DFT results

compound; space group; system; theory; remark; result
Ti3NbN4; #166; -; LDA; -; mean density of states in a window of roughly ±0.2 eV centred on EF 0.422 states/eV per atom
BaNi2PAs; I4mm; (100) surface, 5.9 Å film; LDA; -; mean density of states in a window of roughly ±0.2 eV centred on EF 0.644 states/eV per atom
Sr2CuO4; #139; (001) surface, film 12.4 angstroms in thickness; PBE; doubtful; mean density of states in a window of roughly ±0.2 eV centred on EF 0.471 states/eV per atom
TaSiC2; P63mc; -; PBE; -; mean density of states in a window of roughly ±0.2 eV centred on EF 0.355 states/eV per atom
tantalum digermanide (TaGe2); -; (0001)-oriented slab, thickness ≈ 11 Å; PBE; -; mean density of states in a window of roughly ±0.2 eV centred on EF 0.709 states/eV per atom
RuCuAl4; #123; (101) surface, film 13.4 angstroms in thickness; PBEsol; doubtful; mean density of states in a window of roughly ±0.2 eV centred on EF 0.464 states/eV per atom
iron monoboride (FeB); -; (010)-oriented slab, t ≈ 7 Å, outermost Fe atoms replaced with Co; WC; -; "mean density of states in a window of roughly ±0.2 eV centred on EF 0.842 states/eV per atom; spin polarization around the Fermi energy -53.65 %; maximum site-projected spin moment 1.343 Bohr magnetons"
HfCoNiSi2; #129; (100) surface, film 7.4 angstroms in thickness; PBEsol; -; mean density of states in a window of roughly ±0.2 eV centred on EF 0.796 states/eV per atom